Simulation summary

C<sub>16</sub>H<sub>16</sub>O<sub>2</sub> (P2<sub>1</sub>/c) by r2SCAN+rVV10 shifted to the HSE06 gap => direct absorption coefficient at 589 nm 35 per μm
Rb<sub>3</sub>KCu<sub>2</sub>F<sub>9</sub> (P-3m1) by r2SCAN shifted to the HSE06 gap => direct absorption coefficient at 589 nm 5.3 per μm
RbCuIrCl<sub>6</sub> (C2) by r2SCAN+rVV10 shifted to the HSE06 gap => direct absorption coefficient at 589 nm 11 per μm
C<sub>18</sub>H<sub>8</sub>B<sub>2</sub>N<sub>4</sub>O<sub>4</sub> (P-1) by r2SCAN+rVV10 shifted to the HSE06 gap => direct absorption coefficient at 589 nm 5.0 per μm
TlCr4VS8 (Cm) by r2SCAN shifted to the HSE06 gap => direct absorption coefficient at 589 nm 16 per μm
C13H9NO4 (P-1) by r2SCAN+rVV10 shifted to the HSE06 gap => direct absorption coefficient at 589 nm 28 per μm
RbKPdH2 (I4mm) by r2SCAN shifted to the HSE06 gap => direct absorption coefficient at 589 nm 8.9 per μm
Ca<sub>2</sub>SnSe<sub>3</sub> (Immm) by r2SCAN+rVV10 shifted to the HSE06 gap => direct absorption coefficient at 589 nm 38 per μm
K<sub>2</sub>USn<sub>2</sub>S<sub>6</sub> (C2/m) by r2SCAN+rVV10 shifted to the HSE06 gap => direct absorption coefficient at 589 nm 15 per μm
LiAgBr<sub>4</sub> (C2/c) by r2SCAN+rVV10 shifted to the HSE06 gap => direct absorption coefficient at 589 nm 42 per μm
SrSnSeS (Pmm2) by r2SCAN+rVV10 shifted to the HSE06 gap => direct absorption coefficient at 589 nm 33 per μm
2H-LiNbS<sub>2</sub> (P6<sub>3</sub>/mmc) by r2SCAN shifted to the HSE06 gap => direct absorption coefficient at 589 nm 18 per μm
Tl2CuBr4 (P4/mmm) by r2SCAN+rVV10 shifted to the HSE06 gap => direct absorption coefficient at 589 nm 7.7 per μm
SrCrIrO<sub>6</sub> (P312) by r2SCAN shifted to the HSE06 gap => direct absorption coefficient at 589 nm 44 per μm
AcPuN<sub>2</sub>Br (P2<sub>1</sub>/m) by r2SCAN shifted to the HSE06 gap => direct absorption coefficient at 589 nm 21 per μm
AgIrF5 (C2/c) by r2SCAN shifted to the HSE06 gap => direct absorption coefficient at 589 nm 3.7 per μm
KBeInF<sub>4</sub> (P2<sub>1</sub>/m) by r2SCAN+rVV10 shifted to the HSE06 gap => direct absorption coefficient at 589 nm 14 per μm
Fe<sub>13</sub>O<sub>15</sub> (P-1) by r2SCAN+U shifted to the HSE06 gap => direct absorption coefficient at 589 nm 11 per μm
SrBiSe<sub>3</sub> (C2/m) by r2SCAN shifted to the HSE06 gap with spin–orbit coupling => direct absorption coefficient at 589 nm 24 per μm
NaAg<sub>2</sub>SnF<sub>8</sub> (P2/m) by r2SCAN+rVV10 shifted to the HSE06 gap => direct absorption coefficient at 589 nm 1.2 per μm, theoretical maximum power conversion efficiency of a 0.5 μm thick solar cell from direct absorption 16.6 %
Sr3YCr2O8 (P1) by r2SCAN+U shifted to the HSE06 gap => direct absorption coefficient at 589 nm 4.4 per μm
ordered YSe<sub>1.75</sub>S<sub>0.25</sub> (P1) by r2SCAN shifted to the HSE06 gap => direct absorption coefficient at 589 nm 49 per μm
SrAuTeO<sub>6</sub> (C2) by r2SCAN shifted to the HSE06 gap => direct absorption coefficient at 589 nm 15 per μm
C30H12F6N2O2S4 (P-1) by r2SCAN+rVV10 shifted to the HSE06 gap => direct absorption coefficient at 589 nm 14 per μm
Rb<sub>2</sub>Cu<sub>2</sub>PdBr<sub>6</sub> (C2/m) by r2SCAN+rVV10 shifted to the HSE06 gap => direct absorption coefficient at 589 nm 21 per μm
C21H13BF2N2S (P-1) by r2SCAN+rVV10 shifted to the HSE06 gap => direct absorption coefficient at 589 nm 12 per μm
C20H10Cl2N2O2 (P-1) by r2SCAN+rVV10 shifted to the HSE06 gap => direct absorption coefficient at 589 nm 5.4 per μm, theoretical maximum power conversion efficiency of a 0.5 μm thick solar cell from direct absorption 19.0 %
NaAlF<sub>5</sub> (C2/c) by r2SCAN shifted to the HSE06 gap => direct absorption coefficient at 589 nm 12 per μm